First-principles data

Q: What does r2SCAN+rVV10 give for the reaction O-Al(NMe2)2* + H2O → O-Al(NMe2)(OH)* + HNMe2 (co-reactant's ligand exchange; following O-H* + Al(NMe2)3 → O-Al(NMe2)2* + HNMe2; the grafted Al is bonded to one O and one OH of the surface) on α-cristobalite SiO2(101) with 4.9 single silanols per nm² (1.63 nm² cell)?
A: The TS bond length of the new Al-O bond is 1.86 Å, the TS bond length of the new H-O bond is 1.68 Å, the TS bond length of the new H-N bond is 1.51 Å, the interatomic O-H distance at the TS for the shorter of two bonds that break is 1.00 Å, the transition-state O-H bond length, longer of the two bonds broken is 1.10 Å and the TS bond length of the scissile Al-N bond is 1.86 Å.